Formula & Symmetry & Case & Functional & Remark & Result \\
\hline
I-Cu$_2$WS$_4$ & I$\bar{4}$2m, #121 & Co dopant on a Cu site & r²SCAN+rVV10 with HSE06 band edges & further charges may be stable & transition level above valence band (+1/0) 0.41 eV; transition level below conduction band (+1/0) 1.92 eV; transition level above valence band (0/-1) 2.02 eV; transition level below conduction band (0/-1) 0.31 eV \\
ScPSe2S2 & P-1 & (010) surface, ending in Se over S & r²SCAN+rVV10 & - & surface energy 0.17 J/m2 \\
wurtzite BeTe & P63mc & Ga on Be's site & r²SCAN with HSE06 band edges & - & unpaired electrons (charge +1) 0.00; unpaired electrons (charge 0) 1; unpaired electrons (charge -1) 0.00 \\
matlockite-type BiOCl & - & Cl-on-O antisite & r²SCAN+rVV10 with HSE06 band edges & - & transition level above valence band (+1/0) 3.58 eV; transition level below conduction band (+1/0) 0.00 eV \\